Calculated properties

According to DD-r²SCAN, a nearest-neighbor C_{Si}–Cu_{i} pair in diamond cubic Si (spin magnetic moments of 1 and 0 μB in charge states 0 and -1, respectively, metastable in charge state 0) (remark: one charge is never the lowest (negative U); the pair isn't bound at some charges; one vibration describes it poorly; such barriers missed their lab check, and real ones can be far lower) has a classical capture barrier from the configuration-coordinate curves (electron capture at charge 0) of 0.02 eV, a Marcus capture barrier (electron capture at charge 0) of 0.00 eV and a Marcus capture barrier (hole capture at charge -1) of 0.11 eV.
At the HSE06 hybrid DFT level, an Au_{Si} center in alpha-quartz SiO2 (total magnetic moment 1 μB for q = 0 and 0 μB for q = -1) (remark: the carrier changes its orbital on the way; from an extrapolated curve; such barriers missed their lab check, and real ones can be far lower) shows a classical capture barrier from the configuration-coordinate curves (hole capture at charge -1) of 0.43 eV.
According to HSE06 hybrid DFT, a Pd_{Ga} center in wurtzite GaN (space group P63mc, #186) (total magnetic moment 2 μB for q = +1 and 3 μB for q = 0) (remark: such barriers missed their lab check, and real ones can be far lower) has a classical capture barrier from the configuration-coordinate curves (electron capture at charge +1) of 1.83 eV, a Marcus capture barrier (electron capture at charge +1) of 2.42 eV and a Marcus capture barrier (hole capture at charge 0) of 0.00 eV.
According to HSE06 hybrid DFT, a Pd_{Si} center in beta-Si3N4 (total magnetic moment 2 μB for q = 0 and 3 μB for q = -1) (remark: the spin is unsure; a lower electronic state was found; such barriers missed their lab check, and real ones can be far lower) has a classical capture barrier from the configuration-coordinate curves (hole capture at charge -1) of 0.40 eV and a Marcus capture barrier (hole capture at charge -1) of 0.18 eV.
According to HSE06 hybrid DFT, a nearest-neighbor V_{O}–V_{Zn} pair in monoclinic InGaZnO4 (space group P2/m, #10) (ordered cation arrangement, O site bonded to 2 Ga and 2 Zn at 1.99 Å on average, net magnetization 1 μB (q = +1), 0 μB (q = 0)) (remark: one charge is never the lowest (negative U); the carrier changes its orbital on the way; from an extrapolated curve; such barriers missed their lab check, and real ones can be far lower) has a classical capture barrier from the configuration-coordinate curves (hole capture at charge 0) of 0.02 eV.
According to HISS, a Li_{Hf} center in monoclinic HfO2 (space group P21/c, #14) (total magnetic moment 2 μB for q = +1 and 1 μB for q = 0) (remark: the same atoms are lower as another defect; the host also self-traps holes; from an extrapolated curve; such barriers missed their lab check, and real ones can be far lower) has a classical capture barrier from the configuration-coordinate curves (hole capture at charge 0) of 0.03 eV and a Marcus capture barrier (hole capture at charge 0) of 0.03 eV.
According to HISS, an As_{Ga} center in zinc blende GaAs (total magnetic moment 0 μB for q = +2 and 1 μB for q = +1) (remark: from an extrapolated curve; such barriers missed their lab check, and real ones can be far lower) has a classical capture barrier from the configuration-coordinate curves (electron capture at charge +2) of 1.07 eV.
At the HSE06 hybrid DFT level, a nearest-neighbor Sb_{Ge}–V_{Ge} pair in diamond-cubic Ge (space group Fd-3m, #227) (total magnetic moment 1 μB for q = 0 and 2 μB for q = -1) (remark: the spin is unsure; depends on the cell's size; from an extrapolated curve; such barriers missed their lab check, and real ones can be far lower) shows a classical capture barrier from the configuration-coordinate curves (electron capture at charge 0) of 1.03 eV.
According to HISS, a Br_{O} center in α-Al2O3 (space group R-3c, #167) (spin magnetic moments of 1 and 0 μB in charge states +2 and +1, respectively, metastable in charge state +1) (remark: one charge is never the lowest (negative U); from an extrapolated curve; such barriers missed their lab check, and real ones can be far lower) has a classical capture barrier from the configuration-coordinate curves (hole capture at charge +1) of 0.01 eV.
At the HSE06 hybrid DFT level, Li on Zr's site in monoclinic ZrO2 (space group P21/c) (net spin 0 μB at charge -1 and 1 μB at charge -2) (remark: one charge is never the lowest (negative U); one vibration describes it poorly; from an extrapolated curve; such barriers missed their lab check, and real ones can be far lower) shows a classical capture barrier from the configuration-coordinate curves (electron capture at charge -1) of 0.09 eV and a Marcus capture barrier (electron capture at charge -1) of 0.01 eV.
According to HISS, an As_{O} center in beta-Ga2O3 (on O bonded to 3 Ga at 1.87 Å on average, magnetization 1 μB per cell at charge +2 and 0 μB per cell at charge +1, not the lowest-energy form at charge +2) (remark: one charge is never the lowest (negative U); the host also self-traps holes; from an extrapolated curve; such barriers missed their lab check, and real ones can be far lower) has a classical capture barrier from the configuration-coordinate curves (hole capture at charge +1) of 0.10 eV.
According to HISS, a vacancy of Si in 4H-SiC (space group P63mc) (on the quasi-cubic site of Si, net spin 3 μB at charge -1 and 2 μB at charge -2, in a metastable form at charge -1) (remark: the carrier changes its orbital on the way; from an extrapolated curve; such barriers missed their lab check, and real ones can be far lower) has a classical capture barrier from the configuration-coordinate curves (electron capture at charge -1) of 0.13 eV.
According to HISS, a Zn_{Si} center in sinoite (Si2N2O) (spin magnetic moments of 3 and 2 μB in charge states +1 and 0, respectively, metastable in charge state 0) (remark: the spin is unsure; such barriers missed their lab check, and real ones can be far lower) has a classical capture barrier from the configuration-coordinate curves (hole capture at charge 0) of 0.00 eV and a Marcus capture barrier (hole capture at charge 0) of 0.00 eV.
At the HSE06 hybrid DFT level, a Ni_{Si} center in zinc blende Si0.5Ge0.5 (ordered alloy, total magnetic moment 2 μB for q = 0 and 1 μB for q = -1) (remark: the same atoms are lower as another defect; the spin is unsure; from an extrapolated curve; such barriers missed their lab check, and real ones can be far lower) shows a classical capture barrier from the configuration-coordinate curves (hole capture at charge -1) of 0.12 eV.
At the HSE06 hybrid DFT level, a Be_{C} center in cubic diamond (C) (total magnetic moment 3 μB for q = +1 and 2 μB for q = 0) (remark: the spin is unsure; the carrier changes its orbital on the way; such barriers missed their lab check, and real ones can be far lower) shows a classical capture barrier from the configuration-coordinate curves (hole capture at charge 0) of 0.02 eV and a Marcus capture barrier (hole capture at charge 0) of 0.02 eV.
According to HSE06 hybrid DFT, a W_{Ga} center in zinc blende GaP (space group F-43m, #216) (total magnetic moment 1 μB for q = 0 and 0 μB for q = -1) (remark: such barriers missed their lab check, and real ones can be far lower) has a classical capture barrier from the configuration-coordinate curves (electron capture at charge 0) of 1.22 eV and a Marcus capture barrier (electron capture at charge 0) of 1.21 eV.